Computed values

Rh(CH2CHCHCH)Cp adsorbed on Rh(100) by rev-vdW-DF2 (remark: an adsorbate's ring lies on the surface, and has nearly left its metal) => shortest bond from adsorbate Rh to surface Rh 2.52 Å, smallest bond length between C of the adsorbate and Rh of the surface 2.06 Å, length of the longest C-C bond within the adsorbed species 1.48 Å, longest Rh–C bond in the adsorbed species 2.09 Å
Mo<sub>3</sub>Si(110) surface reaction SiH<sub>3</sub>Cl* → SiH<sub>2</sub>Cl* + H* (Si-terminated slab, 8.9 at./nm² of preadsorbed Si), 1.35 nm² of surface per periodic cell by RPBE//rev-vdW-DF2 (remark: the reactant is unbound in this method, so this means little) => activation energy from the adsorbed reactant 0.42 eV
Si<sub>3</sub>H<sub>8</sub>* → SiH<sub>3</sub>SiHSiH<sub>3</sub>* + H* on CoSi<sub>2</sub>(111), Si-terminated, 3.6 CO nm⁻² precoverage, 1.12 nm² of surface per periodic cell by optB88-vdW//rev-vdW-DF2 (remark: the same calculation in rev-vdW-DF2 missed its lab check on clean surfaces' barriers) => activation energy from the adsorbed reactant 0.59 eV
a shorted capacitor of tetragonal (P4mm) KNbO3 (001) between Rh-ended RhAl(001) electrodes, 16 cation planes thick, ending in NbO2 below and KO above, CsCl-type RhAl strained to fit the film, abrupt single-domain model, polarized toward the top interface, reached by spontaneous reversal from the opposite polarity, at the interface that the polarization points away from by r2SCAN+rVV10 (remark: not checked against measurements; the electrode is strained by up to 5.6%) => interfacial separation (outermost film cations to first electrode plane) 2.18 Å, buckling of the first electrode layer 0.00 Å, areal Bader charge density of the nearer half of the electrode 0.53 e/nm², mean Bader charge on the outermost oxygen atoms of the film -1.17 e, furthest extent of the film's oxygen beyond its last cation layer towards the electrode 0.07 Å
gas-phase formation of BH<sub>2</sub>Br and HBr from BHBr<sub>2</sub> and H<sub>2</sub> by protonolysis by transition-state theory with Eckart tunneling on ωB97M-V//ωB97X-D3(BJ) (remark: this method missed its lab check on rates) => common logarithm of the high-pressure limiting rate coefficient in cm³ molecule⁻¹ s⁻¹ at 100 °C -28.6, common logarithm of the high-pressure limiting rate coefficient in cm³ molecule⁻¹ s⁻¹ at 200 °C -25.0, common logarithm of the high-pressure limiting rate coefficient in cm³ molecule⁻¹ s⁻¹ at 300 °C -22.7, common logarithm of the high-pressure limiting rate coefficient in cm³ molecule⁻¹ s⁻¹ at 400 °C -21.0
(01-12) InF<sub>3</sub>, ligand transfer F* + Zn(CH3)2 → CH3* + ZnF(CH3), which hands CH3 to a top In atom (originally bonded to 6 F), simulation cell with a 1.17 nm² cross-section parallel to the surface by r2SCAN+rVV10 (remark: the product has a lower form) => r(C–In) for the newly formed bond, product 2.13 Å
gaseous SeMe(NiPr2), name: (diisopropylamido)(methyl)selenium by binary-encounter-Bethe (BEB) theory on G0W0 levels//ωB97X-D3(BJ) (remark: this method missed its lab check) => peak total electron-impact ionisation cross-section 28.4 Å²
gas-phase reaction Hf(N(CH3)2)4 + C6H5OH → Hf(OC6H5)(N(CH3)2)3 + HN(CH3)2, second reactant: a molecular model of a phenolic hydroxyl; surface modeled: an oxidised carbon mask, or a resist by ωB97M-V//ωB97X-D3(BJ) (remark: not checked against measurements) => ΔH<sub>rxn</sub> at 298 K -79.8 kJ/mol, Δ<sub>r</sub>G(100 °C, 1 bar) -77.4 kJ/mol, Δ<sub>r</sub>G(200 °C, 1 bar) -76.4 kJ/mol, Δ<sub>r</sub>G(300 °C, 1 bar) -75.2 kJ/mol, Δ<sub>r</sub>G(400 °C, 1 bar) -74.0 kJ/mol
nickel adatom on platinum (100) by transition-state theory on PBEsol with r2SCAN+rVV10's prefactor (remark: the same calculation in r2SCAN+rVV10 missed its lab check on barriers) => site-to-site jump frequency per path along the easiest direction at 25 °C 4.5e-06 s⁻¹, site-to-site jump frequency per path along the easiest direction at 100 °C 0.018 s⁻¹, site-to-site jump frequency per path along the easiest direction at 250 °C 230 s⁻¹, site-to-site jump frequency per path along the easiest direction at 400 °C 45000 s⁻¹
α-cristobalite SiO<sub>2</sub>(101) surface with 4.9 single silanol groups/nm², reaction O-Al(OiPr)2* + H2O → O-Al(OH)(OiPr)* + iPrOH (co-reactant's ligand exchange; following O-H* + Al(OiPr)3 → O-Al(OiPr)2* + iPrOH; the grafted Al is bonded to one O and one OH of the surface), calculated in a cell of 1.63 square nanometers by rev-vdW-DF2//r2SCAN+rVV10 (remark: r2SCAN+rVV10 missed its lab check on barriers) => energy barrier relative to the adsorbed reactants 0.30 eV, TS energy relative to isolated reactants -0.74 eV, activation barrier for the reverse reaction, starting from the adsorbed products 0.09 eV
amorphous indium gallium oxide with an atomic In:Ga ratio of 1:5, O atom (neighbours Ga at 1.83 Å (which has 4 O), Ga at 2.01 Å (5 O), In at 2.24 Å (5 O); 3.27 Å from the defect) at an O vacancy (charge 0; the missing O was bonded to 2 In and 2 Ga; nearest metals In at 2.0 Å, In at 2.0 Å, Ga at 2.1 Å, Ga at 2.5 Å and Ga at 3.1 Å), broadening = 1 eV, energy calibrated to expt. ZnO peak by LAK with a full core hole on r2SCAN geometries (remark: not checked against measurements; a learned potential made the glass) => absolute height of the 1st of 2 peaks in the oxygen K-edge absorption spectrum 1.23 Mb, σ<sub>abs</sub> at O K-edge peak 2 of 2 0.65 Mb
clean monoclinic ZrO<sub>2</sub>(-111) surface, surface Zr atom (bonded to 6 O, and to C of the adsorbate; 0.7 Å below the adsorbate-free surface's top heavy atom; one of 2 alike) beside the adsorbed product of the step ZnEt* → Zn* + Et* (earlier: ZnEt2 dissociates at its bond to Et), adsorbed at a surface density of 0.75 × 10¹⁴ per cm² by PBEsol ΔSCF on r2SCAN+rVV10 geometries (remark: its lab check passed, but had no case like this; its calibration, in a metal, may not carry over; the product may have lower forms; less sure for a transition metal in a compound) => Zr 3d5/2 core-level binding energy (CLBE, from the surface's pre-adsorption vacuum level, aligned to one measured peak) 186.04 eV